{"compound": "inward diffusion of H at the Si-terminated C54-TiSi2(111) surface", "system": "axes a < b < c, 1.5 H atoms/nm², from its most stable site on the surface to that up to 2.15 Å deep", "method": "rev-vdW-DF2", "remark": "not checked against measurements; the clean surface is partly reconstructed", "overall barrier (without zero-point energy) [eV]": 0.71, "zero-point correction to the barrier [eV]": -0.01, "rate prefactor (300 °C) [s⁻¹]": 8.2e+12}
{"compound": "amorphous ZrO2 with one added Ru atom", "system": "q = +4, EF = Eg/2 above the VBM, average of the lowest-energy sites of all cells", "method": "r2SCAN meta-GGA", "remark": "not checked against measurements; a learned potential made the glass", "solution energy (against bulk Ru) [eV]": 2.45, "solution energy (against a free Ru atom) [eV]": -3.82}
{"compound": "one W atom on a free-standing 1H-WSe2 sheet with an O impurity on one Se site of the upper surface", "system": "at the top of the penetration barrier", "method": "r2SCAN+rVV10", "remark": "the top is a crossing of two electronic states", "deformation energy of the sheet [eV]": 0.79}
{"compound": "NH2/NH-terminated amorphous Si3N4 (4.3 NH2/nm², 4.3 NH/nm²)", "system": "reaction Mo(PhEt)2 → Mo(PhEt)* + PhEt (Mo(PhEt)2 = bis(ethylbenzene)molybdenum) at a full inhibitor layer of acetylacetone (enol) (bound by Hacac + NH2* → C5H7O2* + NH3; 3.4 per nm²), less one molecule per cell,, lateral cell area: 1.16 nm²", "method": "HSE06-D3(BJ)//r2SCAN+rVV10", "remark": "not checked against measurements; its edge-sharing tetrahedra may be unusually reactive; one patch of a glass that a learned potential made; the slab has a lower form", "reaction energy (from the separated reactants to the separated products) [eV]": 2.27}
{"compound": "α-cristobalite SiO2(101) surface with 4.9 single silanol groups per nm²", "system": "band of the O-H stretch of OH bonded to Si (2 modes per cell) at the reacting site before the step O-H* + HfCp(NMe2)3 → O-Hf(C5H5)(NMe2)2* + HNMe2, lateral cell size 1.6 nm²", "method": "DFT (PBEsol)", "remark": "not checked against measurements; rough, from few k-points", "infrared intensity (per cell, summed over both in-plane directions) [km/mol]": 790}
{"compound": "N2O adsorbed on the bare (0001) facet of Ru", "system": "non-dissociative adsorption, θ = 0.99 nm⁻²", "method": "r2SCAN+rVV10", "remark": "at best metastable, as a reacted form is lower in r2SCAN+rVV10", "shortest bond from adsorbate N to surface Ru [Å]": 1.99, "shortest bond from adsorbate O to surface Ru [Å]": 2.06, "largest change in N-N bond length on adsorption [Å]": 0.236, "largest change in N-O bond length on adsorption [Å]": 0.187}
{"compound": "Hf0.5Zr0.5O2:Ca (Pca2₁, 3.12% cation-site substitution, 1.56% of O sites vacant for charge balance)", "system": "zero stress, single Zr16Hf15CaO63 SQS, homogeneous polarization switching via Pbcm, O ions crossing the cation planes", "method": "r2SCAN+rVV10", "volume per cation site (at the transition state) [Å³]": 32.90, "calculated band gap (at the transition state) [eV]": 3.76}
{"compound": "Sr + Y system (two neutral atoms in free space)", "system": "most stable electronic state found", "method": "scalar-relativistic r2SCAN", "energy of the next electron configuration found above the lowest (0.6 Å apart) [eV]": 0.41, "energy of the next electron configuration found above the lowest (0.7 Å apart) [eV]": 0.28, "energy of the next electron configuration found above the lowest (0.8 Å apart) [eV]": 0.68, "energy of the next electron configuration found above the lowest (0.9 Å apart) [eV]": 0.72, "energy of the next electron configuration found above the lowest (1 Å apart) [eV]": 0.11, "energy of the next electron configuration found above the lowest (1.1 Å apart) [eV]": 0.30}
{"compound": "amorphous In-Ga-Zn oxide (In:Ga:Zn = 1:3:6)", "system": "Ga atom (neighbours O at 1.80, 1.83, 1.88 and 1.90 Å; nearest metal Zn at 3.11 Å; 4.53 Å from the defect) at an O vacancy (charge +1; the missing O was bonded to 1 Ga and 3 Zn; nearest metals Zn at 1.7 Å, Zn at 2.0 Å, Zn at 2.6 Å, Ga at 2.7 Å and Ga at 3.4 Å)", "method": "r2SCAN meta-GGA", "remark": "not checked against measurements; a learned potential made the glass; this method's Ga and In couplings were 30 to 70% too small in two measured radicals; the isotropic part lacks core polarization; this form is never the stable one in HSE06", "isotropic ⁶⁹Ga hyperfine coupling [MHz]": 35.7, "principal ⁶⁹Ga hyperfine value (smallest in size) [MHz]": 33.5, "principal ⁶⁹Ga hyperfine value (middle in size) [MHz]": 33.7, "principal ⁶⁹Ga hyperfine value (largest in size) [MHz]": 40.0}
{"compound": "bare W(110)", "system": "C atom (bonded to H and 2 C, and to 2 W of the surface; one of 2 alike) of intact adsorbed aniline, coverage 0.88 per nm²", "method": "r2SCAN on r2SCAN+rVV10 geometries", "Bader charge of C (ground state) [e]": -0.23, "Bader charge of C (with the core hole, counting its charge) [e]": -1.23, "adsorbate's gain of Bader electrons with the core hole (which overstates the charge transfer)": 0.84, "range of the initial-state C 1s shifts over the like atoms (highest less lowest) [eV]": 0.13}
{"compound": "4-atom rhenium nucleus on the surface of monolayer WSe2", "system": "putative global minimum, unreacted with the surface", "method": "r2SCAN+rVV10", "remark": "this method missed its lab check; rests on an intact structure that is metastable against reacting with the surface", "binding energy per atom against isolated adatoms (positive if bound) [eV]": 2.93, "energy to detach one atom as an isolated adatom [eV]": 4.29, "energy to split into adsorbed clusters of 2 and 2 atoms [eV]": 4.39}
{"compound": "monoclinic Hf0.5Zr0.5O2 of space group P21/c doped with Ta at a 6.25% cation-site fraction and N at a 3.12% anion-site fraction", "system": "zero external stress, random alloy modelled by one Hf15Zr15Ta2O62N2 SQS", "method": "DFT-LDA", "remark": "not checked against measurements", "mean optical permittivity": 5.31}
{"compound": "amorphous In-Ga-Zn oxide (In:Ga:Zn = 5:1:6)", "system": "O atom (bonded to 3 In and 1 Zn at 2.01 to 2.29 Å), defect-free, quenched sample 2", "method": "LAK on r2SCAN geometries", "remark": "such values missed their lab check; a learned potential made the glass", "quadrupole coupling C_Q of ¹⁷O [MHz]": 2.07}
{"compound": "chlorine interstitial (Cl_i) in a-In-Ga-Zn-O with In:Ga:Zn = 2:3:1", "system": "at a site where it rests at charge -1 as a chloride ion, with Cl bonded to In at 2.45 Å, Ga at 2.68 Å, In at 2.89 Å, Fermi level at the conduction band minimum, against ½Cl2", "method": "DD-PBE0", "remark": "a learned potential made the glass; not checked against measurements; one site in one model; includes a lasting rearrangement of the glass", "formation energy (charge -1) [eV]": -0.65}
{"compound": "amorphous Ga2O3", "system": "Ga atom (neighbours O at 1.88, 1.92 and 1.93 Å; nearest metal Ga at 3.06 Å; 1.87 Å from the defect) with the most spin in its sphere at an O vacancy (charge +1; the missing O was bonded to 3 Ga; nearest metals Ga at 1.9 Å, Ga at 2.4 Å, Ga at 3.0 Å, Ga at 3.2 Å and Ga at 3.7 Å)", "method": "LAK on r2SCAN geometries", "remark": "not checked against measurements; a learned potential made the glass; the isotropic part lacks core polarization; this form is never the stable one in HSE06", "isotropic ⁶⁹Ga hyperfine coupling [MHz]": 4054, "principal ⁶⁹Ga hyperfine value (smallest in size) [MHz]": 3970, "principal ⁶⁹Ga hyperfine value (middle in size) [MHz]": 3973, "principal ⁶⁹Ga hyperfine value (largest in size) [MHz]": 4218}
{"compound": "gaseous W(SiMe3)F5", "system": "name: pentafluoro(trimethylsilyl)tungsten", "method": "ωB97M-V//ωB97X-D3(BJ)", "W 5d share of the extra electron's orbital in the relaxed anion [%]": 72, "F 2p share of the extra electron's orbital in the relaxed anion [%]": 22, "share of the extra electron's orbital in the relaxed anion that lies outside the free atoms' occupied shells [%]": 5, "root-mean-square radius of the extra electron's orbital in the relaxed anion [Å]": 1.4}
{"compound": "BC adsorbed on the Ni/Si termination of NiSi(111)", "method": "rev-vdW-DF2", "net Bader charge on the adsorbate [e]": -2.19, "work function change on adsorption (one adsorbate per 1.16 nm²) [eV]": 0.05, "highest harmonic wavenumber of the adsorbate [cm-1]": 1059}
{"compound": "BF adsorbed on Rh(111)", "method": "rev-vdW-DF2", "shortest bond from adsorbate B to surface Rh [Å]": 2.10, "B-F bond length within the adsorbate [Å]": 1.32}
{"compound": "gaseous RuMe", "system": "name: methylruthenium", "method": "ωB97M-V//ωB97X-D3(BJ)", "remark": "not checked against measurements", "vertical ionization energy [eV]": 7.53}
{"compound": "diamond cubic Si", "system": "Cl–vacancy complex (Cl_i–V_Si), spin magnetic moments of 0 and 1 μB in charge states +1 and 0, respectively", "method": "DD-r2SCAN", "remark": "may be a broken-symmetry spin state", "mass-weighted displacement ΔQ between the charge states (+1/0) [amu^½ Å]": 3.09, "largest displacement of an atom between the charge states (+1/0) [Å]": 0.43}
{"compound": "gaseous dimethylcadmium (CdMe2)", "system": "Cd atom (bonded to 2 C), molecule in isolation", "method": "r2SCAN+rVV10", "bond length Cd-C [Å]": 2.11}
{"compound": "zinc-blende ZnSe", "space_group": "F-43m", "system": "interstitial H next to interstitial H, in its lowest form at each charge", "method": "HSE06 hybrid DFT", "remark": "the pair may not be bound; not checked against measurements", "change in formation energy at a hydrostatic volume change of -1.5% (charge +2, Fermi level at the valence band top) [meV]": 198, "change in formation energy at a hydrostatic volume change of +1.5% (charge +2, Fermi level at the valence band top) [meV]": -196, "change in formation energy at -2% biaxial strain in the (001) plane in the most favourable orientation (charge +2, Fermi level at the valence band top) [meV]": 271, "change in formation energy at +2% biaxial strain in the (001) plane in the most favourable orientation (charge +2, Fermi level at the valence band top) [meV]": -68, "change in formation energy at -1% strain under uniaxial stress along [110] in the most favourable orientation (charge +2, Fermi level at the valence band top) [meV]": 129, "change in formation energy at +1% strain under uniaxial stress along [110] in the most favourable orientation (charge +2, Fermi level at the valence band top) [meV]": -35}
{"compound": "surface reaction CNH2_ads → NH2_ads + C_ads at the Hf/N-terminated (100) surface of HfN", "method": "harmonic transition-state theory on r2SCAN+rVV10//rev-vdW-DF2", "remark": "the same calculation in rev-vdW-DF2 missed its lab check on barriers; the program warned about an electronic state", "log10 of the forward rate constant in s⁻¹ (200 °C)": 8.5, "log10 of the forward rate constant in s⁻¹ (300 °C)": 9.3, "log10 of the forward rate constant in s⁻¹ (400 °C)": 10.0, "log10 of the backward rate constant in s⁻¹ (300 °C, per site at unit coverages)": -1.3}
{"compound": "InP", "space_group": "No. 216", "system": "(110) antiphase boundary, with in-plane displacement from the ideal configuration, p-type, carrier density 2×10²⁰ cm⁻³", "method": "PBEsol on r2SCAN geometries", "remark": "not checked against measurements", "fault energy [mJ/m²]": 358}